First-principles data

Lu1 Sc1 Si1 [I4/mmm, #139] was studied in BEEF-vdW, where its volume equals 22 Å³ per atom.